Simulation summary

DFT-r2SCAN predicts that the point defect Ga_V in zircon LuVO₄ (sublattice concentration 1/6) has a lattice constant a of 7.016 Å, a lattice constant c of 6.272 Å, a mean distance from the doped site to its 4 nearest neighbours of 1.816 Å and a change in volume per atom of 0.926 %.

DFT-PBEsol predicts that Gd substituting for La in LaPdSi (space group I41md) (10% Gd) has a lattice constant a of 4.212 Å, a lattice constant c of 14.54 Å, a mean distance from the doped site to its 12 nearest neighbours of 3.172 Å and a change in volume per atom of -0.843 %.

DFT-r2SCAN predicts that Ta3Co2Cu (space group P4/mmm) has a lattice constant a of 2.773 Å, a lattice constant c of 11.04 Å, a density of 14.17 g/cm³, a mean distance to the nearest neighbour of 2.665 Å and a mean distance from Ta to its 12 nearest neighbours of 2.717 Å.

DFT-r2SCAN predicts that the point defect Bi_Sn (next to 1 Ge and 3 Sn) in Sn₅Ge₇ (space group P3) (sublattice concentration 1/15) has a lattice constant a of 7.408 Å, a lattice constant c of 7.070 Å, a mean distance from the doped site to its 4 nearest neighbours of 2.862 Å and a change in volume per atom of 0.872 %.